Calculated properties

MgRh3B (space group Pm-3m); MACE-MPA-0 (machine-learned potential); formation energy: -0.44 eV/atom
Pd$_3$Cs$_2$Se$_4$ (space group Fmmm, No. 69); r²SCAN; static ε$_r$: 9.5; vs observed: Pd3Cs2Se4 (monoclinic, Cs2Pd3S4 type, C2/m): static permittivity = 8 (approximate value)
CdPt$_4$Ba (space group F$\bar{4}$3m, No. 216), under biaxial strain of +2% in the (001) plane; r2SCAN-L; density of states within about 0.2 eV of the Fermi energy: 0.747 states/eV per atom; E(ε) − E(0): 6.971 meV atom⁻¹; ⟨σ$_∥$⟩ (tension positive): 2.711 GPa
Cd$_4$HgSTe$_4$ (space group R3m, No. 160), under biaxial strain of +1.6% in the (0001) plane; r²SCAN (remark: without LO-TO splitting); highest optical phonon frequency at Γ: 264 cm-1
Os$_3$As$_2$ (space group P$\bar{3}$m1, No. 164); GGA-PBEsol; mean atomic volume: 15.3 Å³/atom
NiSr$_2$BaO$_4$ (space group C2/c, No. 15), under an applied pressure of 2.5 GPa; r2SCAN+rVV10; net spin moment: 0.25 μB/atom
KSbTe$_2$ (space group P4mm, No. 99); GGA-PBEsol; mean atomic volume: 38.4 Å³/atom
Sn$_3$Ba$_4$GeO$_{12}$ (space group P1, No. 1); MACE-MPA-0 (machine-learned potential); Debye temperature derived from elastic moduli: 280.9 K
ZnCuPdSc (space group F$\bar{4}$3m, No. 216); MACE-MPA-0 (machine-learned potential); mean atomic volume: 15.7 Å³/atom
Pb4STe3 (space group C2/m), -1.5% uniaxial strain along [010]; MACE-MPA-0 (machine-learned potential); E(ε) − E(0): 1.028 meV atom⁻¹; applied uniaxial stress (σ > 0 for tension): -0.653 GPa
Al$_2$RhTi (space group P$\bar{6}$m2, No. 187); GGA-PBEsol; calculated band gap E$_g$: 0.00 eV
Ga2SeS (space group P3m1), +0.5% uniaxial strain along [1-100]; LDA; E(ε) − E(0): 0.146 meV atom⁻¹; applied uniaxial stress (σ > 0 for tension): 0.485 GPa
GeSi$_2$C$_3$ (space group P3m1, No. 156); B3PW91; calculated band gap E$_g$: 2.91 eV
Pb$_5$Sn$_3$Rh$_4$ (space group P$\bar{4}$3m, No. 215); LDA (VWN) (remark: doubtful: it includes the strain energy of another functional's geometry); mixing energy relative to RhSn$_2$ and RhPb$_2$ in the Fm$\bar{3}$m structure: 19.29 meV atom⁻¹
Ga$_2$MgSe$_2$Te$_2$ (space group C2, No. 5); MACE-MPA-0 (machine-learned potential); mean atomic volume: 29.9 Å³/atom
Sb3AsO4F4 (space group P1); r2SCAN+D3(BJ); directionally averaged hole effective mass (harmonic mean): 1.330 m_0
In$_2$Ca$_2$S$_5$ (space group P$\bar{3}$m1, No. 164), under biaxial strain of -0.8% in the (0001) plane; r2SCAN+D3(BJ); lowest zone-centre optic mode frequency (negative when imaginary): 29.33 cm-1
BaCaLaNbO6 (space group Cm); RPA@r2SCAN (remark: doubtful: the cell and its end members may not have kept one structure); mixing energy relative to Ba$_2$LaNbO$_6$ and Ca$_2$LaNbO$_6$ in the C2/m structure: 15.03 meV atom⁻¹
ScLi$_3$As$_2$ (space group P$\bar{3}$m1, No. 164), fixed Li$_3$GdAs$_2$ cell; HSE06; calculated band gap E$_g$: 0.53 eV
CdZn$_3$S$_4$ (space group P$\bar{4}$3m, No. 215); SevenNet-l3i5 (machine-learned potential); mixing energy relative to ZnS and CdS in the F$\bar{4}$3m structure: 13.42 meV atom⁻¹
AlFe$_2$Si$_2$ (space group P$\bar{3}$m1, No. 164); OFR2; density of states within about 0.2 eV of the Fermi energy: 0.889 states/eV per atom
TiBaP$_2$S$_8$ (space group P$\bar{3}$, No. 147), under biaxial strain of +1.5% in the (0001) plane; GGA-PBEsol (remark: doubtful); orientationally averaged electronic relative permittivity ε$_r$,∞: 11.24; polarization-averaged long-wavelength refractive index: 3.352
MgCN2 (space group R-3m); B3PW91; calculated direct gap E$_g$,dir: 2.516 eV
ZnMg$_2$HgSeTe$_3$ (space group Amm2, No. 38); PET-MAD-S 1.6 (machine-learned potential); formation energy: -0.77 eV/atom